Relaxed structures from a DFT study of N on C's site at the Si core of the 30° Shockley partial in SiC (F-43m)

They can include metastable forms and reference structures, such as a clean host or a free molecule. Learned potentials proposed many of the starting structures, and made any amorphous part.

The defect in the dipole's cell (C287NSi288, charge -1), relaxed in r2SCAN:
576
Lattice="16.4965 -15.1155 0.7512 15.6266 15.1155 -0.6638 0 0 12.3218" pbc="T T T"
C 9.608 7.231 -0.274
Si 20.335 5.346 -0.173
C 20.322 7.224 -0.176
Si 11.403 7.854 -0.192
Si 22.09 7.859 -0.229
C 11.424 9.751 -0.171
Si 13.27 2.825 -0.093
C 13.222 4.712 -0.146
C 18.571 4.714 -0.131
Si 15 5.337 -0.127
C 14.986 7.225 -0.136
Si 16.764 7.85 -0.132
C 16.771 9.737 -0.106
Si 13.219 10.37 -0.11
Si 18.548 10.361 -0.124
C 18.569 12.246 -0.07
Si 11.668 0.3 0.043
C 13.268 12.263 -0.038
Si 15.067 12.897 -0.019
C 9.974 -0.364 0.118
C 13.502 -2.837 0.169
Si 9.991 -2.251 0.233
Si 20.627 -2.189 0.182
C 22.522 -5.331 0.316
C 24.322 -2.748 0.328
Si 8.253 -4.815 0.369
Si 24.312 -4.684 0.385
C 8.274 -2.995 0.364
C 6.463 -5.393 0.454
Si 4.706 -2.235 0.549
Si 26.155 -2.17 0.654
C 4.734 -0.339 0.66
Si 3.049 0.319 0.746
C 31.682 -0.321 0.844
Si 29.929 0.318 0.898
C 3.237 2.21 0.917
C 26.307 -0.283 0.956
Si 5.061 2.821 0.978
Si 26.525 2.898 1.14
C 5.1 4.714 1.061
C 26.546 4.767 1.171
Si 6.908 5.319 1.19
Si 8.71 7.87 1.241
C 7.368 -0.501 1.264
C 8.785 2.145 1.319
C 24.753 2.348 1.258
C 10.525 4.703 1.327
Si 22.993 5.387 1.286
C 22.983 7.253 1.294
Si 10.568 2.809 1.385
Si 21.268 2.837 1.394
C 15.902 4.711 1.421
C 21.237 4.721 1.354
Si 12.315 5.333 1.379
Si 17.675 5.337 1.41
C 12.303 7.227 1.362
C 17.657 7.223 1.403
Si 14.092 7.849 1.402
Si 19.431 7.848 1.376
C 14.105 9.742 1.43
C 19.43 9.729 1.398
Si 15.892 10.367 1.446
C 23.097 -0.311 1.458
Si 19.602 0.32 1.546
C 14.179 2.196 1.47
C 19.515 2.203 1.455
Si 15.951 2.824 1.469
C 15.933 12.26 1.509
Si 17.72 12.894 1.498
C 12.525 -0.325 1.621
C 17.849 -0.318 1.577
Si 9.004 0.269 1.574
Si 14.282 0.309 1.583
Si 24.734 0.529 1.594
C 14.401 -12.902 1.695
Si 16.187 -12.27 1.674
C 16.232 -10.381 1.734
Si 18.02 -9.753 1.746
Si 16.224 -4.718 1.742
C 16.175 -2.834 1.69
Si 12.613 -2.209 1.71
Si 17.945 -2.205 1.685
Si 12.693 -9.734 1.782
C 12.692 -7.856 1.8
C 18.034 -7.864 1.769
Si 14.468 -7.229 1.77
Si 19.824 -7.238 1.804
C 14.448 -5.347 1.757
C 19.814 -5.347 1.783
Si 10.89 -4.733 1.82
Si 21.601 -4.716 1.831
C 10.856 -2.853 1.784
C 21.559 -2.823 1.762
Si 7.36 -2.303 1.844
Si 23.336 -2.167 1.789
C 23.417 -7.885 1.919
Si 9.136 -7.247 1.898
C 9.125 -5.38 1.912
C 25.22 -5.327 1.962
Si 5.576 -4.765 2.009
C 5.589 -2.893 2.039
Si 27.027 -4.729 2.11
Si 5.798 0.274 2.117
C 27.065 -2.832 2.187
Si 28.884 -2.217 2.262
C 2.188 -0.326 2.279
Si 0.442 0.316 2.329
C 29.03 -0.321 2.416
Si 27.3 0.326 2.508
C 5.988 2.153 2.509
C 27.379 2.226 2.648
Si 25.661 5.388 2.733
Si 7.818 2.746 2.783
Si 23.889 2.95 2.826
C 7.813 4.664 2.765
C 23.877 4.8 2.814
Si 9.606 5.322 2.84
C 9.608 7.229 2.807
C 22.165 2.224 2.931
C 13.219 4.708 2.935
C 18.574 4.715 2.948
Si 20.339 5.346 2.906
C 14.987 7.225 2.944
C 20.325 7.227 2.903
Si 11.401 7.855 2.89
Si 16.766 7.851 2.948
Si 22.094 7.866 2.851
C 11.42 9.753 2.911
Si 22.219 0.335 3.025
C 11.482 2.184 2.967
C 16.856 2.198 3.018
Si 13.264 2.82 2.989
Si 18.614 2.832 2.992
Si 14.999 5.336 2.954
C 16.777 9.741 2.974
Si 13.215 10.371 2.972
Si 18.557 10.366 2.956
C 13.259 12.265 3.046
C 18.6 12.258 3.008
C 15.192 -0.321 3.126
C 20.489 -0.311 3.108
Si 11.586 0.303 3.136
Si 16.943 0.312 3.106
Si 15.057 12.897 3.064
C 17.059 -12.904 3.204
Si 18.857 -12.274 3.216
C 13.513 -2.841 3.249
C 18.856 -2.834 3.248
Si 15.273 -2.204 3.218
C 9.791 -0.344 3.218
Si 13.531 -12.263 3.255
C 13.568 -10.375 3.306
C 18.906 -10.384 3.287
Si 20.703 -9.762 3.342
Si 15.348 -9.747 3.284
C 15.356 -7.861 3.306
Si 17.137 -7.232 3.306
C 11.787 -5.358 3.345
C 17.122 -5.348 3.291
Si 13.554 -4.72 3.298
Si 18.902 -4.718 3.306
Si 9.946 -2.218 3.317
Si 20.625 -2.195 3.264
C 10.032 -7.865 3.412
C 20.722 -7.867 3.358
Si 11.804 -7.232 3.353
Si 22.516 -7.239 3.432
C 22.523 -5.331 3.396
C 24.331 -2.749 3.406
C 6.456 -5.375 3.535
Si 8.219 -4.734 3.455
Si 24.314 -4.679 3.466
C 8.18 -2.818 3.456
Si 4.768 -2.244 3.625
Si 26.176 -2.185 3.729
C 4.946 -0.35 3.717
Si 3.147 0.303 3.809
C 31.654 -0.322 3.932
C 26.418 -0.316 4.046
Si 29.907 0.318 3.989
Si 24.771 0.524 3.955
C 3.26 2.198 3.991
Si 5.075 2.81 4.052
C 5.105 4.708 4.134
Si 26.537 2.903 4.223
C 24.781 2.339 4.341
C 26.551 4.771 4.252
Si 6.91 5.318 4.267
Si 8.71 7.871 4.321
C 8.751 2.127 4.419
C 10.517 4.694 4.41
C 21.234 4.728 4.439
Si 22.991 5.389 4.372
C 12.301 7.223 4.442
C 22.983 7.255 4.375
C 14.182 2.195 4.548
C 19.511 2.204 4.537
Si 10.554 2.796 4.473
Si 15.953 2.823 4.547
Si 21.264 2.845 4.475
C 15.903 4.71 4.501
Si 12.311 5.328 4.459
Si 17.676 5.337 4.49
C 17.656 7.222 4.483
Si 14.091 7.848 4.482
Si 19.431 7.845 4.456
C 14.105 9.741 4.509
C 19.428 9.726 4.482
Si 15.892 10.367 4.524
C 23.194 -0.278 4.587
Si 14.287 0.308 4.644
Si 19.587 0.317 4.631
C 15.934 12.259 4.583
Si 17.722 12.895 4.569
C 12.533 -0.328 4.669
C 17.837 -0.319 4.663
C 14.394 -12.902 4.777
Si 16.181 -12.269 4.756
C 16.229 -10.38 4.815
Si 18.019 -9.75 4.827
C 18.033 -7.861 4.849
C 14.448 -5.347 4.84
Si 16.223 -4.719 4.824
C 10.857 -2.858 4.84
C 16.173 -2.835 4.773
C 21.574 -2.812 4.841
Si 12.614 -2.212 4.777
Si 17.942 -2.205 4.766
Si 8.932 0.262 4.825
Si 12.695 -9.732 4.864
C 12.693 -7.854 4.883
Si 14.469 -7.228 4.851
Si 19.824 -7.236 4.885
C 19.816 -5.343 4.864
Si 10.892 -4.736 4.887
Si 21.606 -4.708 4.909
Si 23.36 -2.149 4.87
C 23.417 -7.886 4.998
Si 9.136 -7.248 4.96
C 9.126 -5.383 4.958
C 25.218 -5.33 5.044
Si 5.573 -4.77 5.102
Si 7.338 -2.296 5.106
Si 27.023 -4.73 5.196
C 5.577 -2.903 5.152
C 27.058 -2.833 5.281
C 2.2 -0.324 5.324
Si 28.875 -2.212 5.351
Si 0.449 0.315 5.386
Si 5.721 0.291 5.371
C 29.003 -0.315 5.521
Si 27.249 0.338 5.604
C 5.955 2.177 5.608
C 7.34 -0.49 5.684
C 27.376 2.23 5.734
C 7.807 4.673 5.848
Si 25.656 5.389 5.812
Si 7.799 2.761 5.874
Si 23.892 2.905 5.892
C 23.881 4.775 5.89
Si 9.604 5.324 5.922
C 9.607 7.232 5.888
Si 22.091 7.859 5.932
C 11.499 2.185 6.045
C 22.159 2.224 6.009
C 13.222 4.711 6.015
C 18.572 4.714 6.03
Si 15.001 5.337 6.034
Si 20.336 5.346 5.987
C 14.986 7.225 6.024
C 20.322 7.224 5.985
Si 16.765 7.849 6.028
Si 11.402 7.854 5.97
C 11.423 9.751 5.991
Si 18.548 10.36 6.037
Si 22.242 0.343 6.089
C 16.853 2.197 6.101
Si 13.271 2.825 6.067
Si 18.611 2.831 6.073
C 16.771 9.737 6.055
Si 13.218 10.37 6.052
C 18.569 12.246 6.09
C 13.266 12.263 6.124
Si 15.066 12.897 6.143
C 15.177 -0.32 6.211
C 20.499 -0.307 6.173
Si 11.669 0.3 6.204
Si 16.935 0.313 6.188
C 17.062 -12.905 6.279
Si 13.528 -12.264 6.339
Si 18.861 -12.275 6.291
C 13.502 -2.837 6.33
C 18.857 -2.833 6.326
Si 15.266 -2.204 6.3
Si 20.626 -2.19 6.333
C 9.974 -0.364 6.279
C 13.567 -10.377 6.388
C 18.907 -10.385 6.362
Si 20.705 -9.767 6.418
Si 15.348 -9.747 6.366
C 15.356 -7.862 6.387
C 20.723 -7.87 6.437
Si 11.799 -7.229 6.434
Si 17.137 -7.232 6.386
C 11.778 -5.351 6.427
C 17.123 -5.348 6.371
Si 13.549 -4.718 6.379
Si 18.902 -4.718 6.386
Si 9.991 -2.251 6.394
C 10.024 -7.854 6.493
Si 22.515 -7.241 6.512
C 22.52 -5.334 6.477
Si 8.254 -4.815 6.53
Si 24.31 -4.682 6.546
C 8.274 -2.995 6.525
C 24.321 -2.76 6.492
C 6.463 -5.393 6.615
Si 4.707 -2.235 6.71
Si 26.145 -2.177 6.812
C 4.734 -0.339 6.822
Si 3.049 0.319 6.907
C 31.679 -0.321 7.008
C 26.297 -0.286 7.116
Si 29.925 0.318 7.06
C 3.237 2.21 7.078
Si 5.061 2.822 7.139
C 5.1 4.714 7.222
Si 26.523 2.894 7.298
C 26.544 4.763 7.331
C 7.368 -0.501 7.425
C 24.749 2.34 7.421
Si 6.908 5.32 7.352
Si 22.993 5.387 7.445
Si 8.709 7.873 7.404
C 8.785 2.146 7.48
Si 10.568 2.809 7.546
Si 21.264 2.845 7.549
C 10.525 4.703 7.488
C 21.235 4.727 7.521
Si 12.315 5.333 7.539
C 12.303 7.226 7.523
C 22.984 7.253 7.456
Si 19.431 7.848 7.537
C 14.18 2.195 7.631
C 19.514 2.205 7.619
Si 15.951 2.824 7.629
C 15.902 4.711 7.582
Si 17.675 5.337 7.571
C 17.657 7.223 7.563
Si 14.092 7.849 7.563
C 14.105 9.742 7.59
C 19.43 9.73 7.559
Si 15.892 10.367 7.606
C 17.85 -0.318 7.745
C 23.08 -0.315 7.65
Si 9.004 0.27 7.735
Si 14.282 0.309 7.744
Si 19.601 0.321 7.701
Si 24.719 0.519 7.742
C 15.933 12.259 7.67
Si 17.72 12.893 7.658
Si 16.186 -12.271 7.836
Si 17.946 -2.205 7.845
C 12.526 -0.325 7.782
C 14.4 -12.903 7.857
C 16.231 -10.382 7.895
Si 18.02 -9.753 7.907
Si 12.692 -9.735 7.942
C 18.033 -7.864 7.93
Si 14.468 -7.229 7.93
C 14.448 -5.347 7.918
C 19.812 -5.348 7.944
Si 16.224 -4.718 7.903
C 10.856 -2.853 7.945
C 16.176 -2.834 7.852
C 21.555 -2.826 7.922
Si 12.614 -2.209 7.871
Si 23.328 -2.17 7.938
C 12.691 -7.857 7.961
Si 19.823 -7.239 7.964
Si 10.891 -4.733 7.981
Si 21.599 -4.718 7.988
Si 7.36 -2.303 8.005
C 23.417 -7.884 8.081
Si 9.136 -7.247 8.059
C 9.125 -5.38 8.073
C 25.218 -5.322 8.128
Si 5.576 -4.765 8.17
C 5.59 -2.893 8.2
Si 27.026 -4.729 8.272
C 27.062 -2.832 8.349
Si 5.798 0.274 8.278
Si 28.882 -2.219 8.424
C 2.188 -0.326 8.44
Si 0.442 0.316 8.49
C 29.021 -0.323 8.581
Si 27.291 0.325 8.665
C 5.989 2.153 8.67
C 27.375 2.223 8.81
Si 7.818 2.746 8.944
C 7.813 4.665 8.927
Si 25.661 5.386 8.893
Si 23.887 2.951 8.984
C 23.877 4.797 8.976
Si 9.606 5.322 9.001
C 9.608 7.23 8.968
Si 22.093 7.867 9.012
C 11.482 2.184 9.128
C 22.164 2.225 9.099
C 13.219 4.708 9.096
C 18.573 4.716 9.11
Si 14.999 5.336 9.115
Si 20.337 5.349 9.068
C 14.987 7.225 9.105
C 20.324 7.229 9.065
Si 11.402 7.855 9.05
Si 16.766 7.851 9.109
C 16.777 9.741 9.135
C 11.421 9.753 9.071
Si 13.216 10.37 9.133
Si 18.558 10.366 9.117
Si 22.197 0.357 9.153
C 16.855 2.198 9.18
Si 13.264 2.82 9.15
Si 18.611 2.834 9.152
C 13.259 12.264 9.207
C 18.6 12.258 9.169
Si 15.058 12.897 9.225
C 15.192 -0.321 9.288
C 20.499 -0.312 9.283
Si 11.586 0.303 9.297
Si 16.942 0.313 9.268
C 17.059 -12.904 9.365
Si 13.529 -12.264 9.416
Si 18.857 -12.274 9.377
C 18.906 -10.384 9.448
Si 15.348 -9.747 9.445
C 13.513 -2.841 9.41
C 18.858 -2.832 9.41
Si 15.273 -2.204 9.379
Si 20.624 -2.197 9.42
C 9.791 -0.344 9.379
C 13.566 -10.377 9.467
Si 20.704 -9.761 9.503
C 15.356 -7.861 9.467
C 20.723 -7.865 9.519
Si 11.803 -7.234 9.513
Si 17.137 -7.232 9.467
C 11.787 -5.359 9.506
C 17.123 -5.347 9.452
Si 13.554 -4.721 9.459
Si 18.902 -4.717 9.466
Si 9.946 -2.218 9.478
C 10.032 -7.867 9.573
Si 22.516 -7.238 9.593
C 22.522 -5.326 9.557
Si 8.218 -4.734 9.616
Si 24.31 -4.675 9.631
C 8.18 -2.818 9.617
C 24.323 -2.721 9.573
C 6.456 -5.375 9.696
Si 4.768 -2.243 9.786
Si 26.179 -2.187 9.891
C 4.946 -0.35 9.878
Si 3.147 0.304 9.97
C 31.653 -0.322 10.092
Si 24.766 0.526 10.096
C 26.395 -0.317 10.221
Si 29.906 0.319 10.15
C 3.261 2.198 10.152
Si 5.076 2.811 10.212
C 5.106 4.709 10.295
Si 26.536 2.895 10.387
C 26.545 4.763 10.413
Si 6.91 5.318 10.428
C 24.768 2.321 10.509
Si 22.99 5.39 10.533
C 22.982 7.255 10.536
Si 8.711 7.871 10.481
C 8.751 2.127 10.58
Si 10.555 2.795 10.634
Si 21.258 2.849 10.637
C 10.517 4.693 10.571
C 21.233 4.727 10.601
Si 12.311 5.328 10.62
C 12.302 7.223 10.603
C 17.656 7.222 10.644
Si 14.092 7.847 10.642
Si 19.43 7.846 10.618
C 19.428 9.727 10.643
N 23.189 -0.268 10.746
C 14.181 2.195 10.709
C 19.51 2.205 10.699
Si 15.951 2.824 10.709
C 15.902 4.711 10.662
Si 17.675 5.337 10.651
C 14.106 9.741 10.669
Si 15.893 10.367 10.685
C 15.935 12.259 10.744
Si 17.723 12.895 10.73
C 12.532 -0.328 10.83
C 17.838 -0.318 10.825
Si 14.286 0.308 10.806
Si 19.583 0.321 10.796
C 14.394 -12.901 10.937
Si 16.182 -12.268 10.917
C 16.174 -2.834 10.935
Si 12.613 -2.212 10.938
Si 17.943 -2.204 10.928
C 16.23 -10.379 10.976
Si 12.693 -9.735 11.025
Si 18.02 -9.748 10.988
C 12.691 -7.857 11.044
C 18.036 -7.858 11.01
Si 14.468 -7.229 11.012
Si 19.827 -7.232 11.046
C 14.448 -5.347 11.001
C 19.822 -5.334 11.025
Si 10.892 -4.736 11.047
Si 16.224 -4.719 10.986
C 10.857 -2.858 11
C 21.585 -2.789 11.002
Si 23.368 -2.172 11.047
Si 8.932 0.262 10.986
Si 9.136 -7.249 11.12
C 9.126 -5.384 11.118
Si 21.614 -4.704 11.071
C 23.418 -7.885 11.159
C 25.219 -5.326 11.204
Si 5.573 -4.77 11.263
C 5.577 -2.902 11.313
Si 7.338 -2.296 11.267
Si 27.026 -4.73 11.357
C 27.059 -2.832 11.441
Si 28.879 -2.211 11.511
C 2.201 -0.324 11.484
Si 0.45 0.316 11.545
Si 5.721 0.291 11.532
C 29.002 -0.315 11.679
C 7.34 -0.49 11.845
Si 27.251 0.34 11.773
C 5.956 2.177 11.769
C 27.377 2.231 11.896
Si 7.799 2.761 12.035
C 7.808 4.673 12.008
C 23.88 4.776 12.05
Si 25.656 5.389 11.975
Si 23.896 2.909 12.06
Si 9.604 5.323 12.082
C 11.499 2.185 12.206
C 22.169 2.21 12.156
Si 18.61 2.832 12.236
C 20.51 -0.307 12.325
Si 16.933 0.313 12.349
Si 22.239 0.346 12.269
C 16.852 2.197 12.261
C 17.063 -12.904 12.439
C 15.175 -0.32 12.371
Si 13.529 -12.263 12.5
Si 18.862 -12.274 12.451
C 13.567 -10.376 12.548
C 18.908 -10.384 12.522
Si 15.348 -9.746 12.526
C 15.357 -7.861 12.547
Si 17.138 -7.231 12.547
C 17.125 -5.346 12.532
Si 13.549 -4.718 12.54
Si 18.904 -4.716 12.549
C 18.861 -2.83 12.487
Si 15.266 -2.203 12.461
Si 20.706 -9.766 12.579
C 20.724 -7.869 12.598
Si 11.799 -7.229 12.595
C 11.778 -5.352 12.587
C 10.023 -7.854 12.653
Si 22.516 -7.241 12.673
